Computed values

Mn3IrCu2 [C2/m] was studied in DFT (r2SCAN), where its volume equals 13.3 Å³ per atom.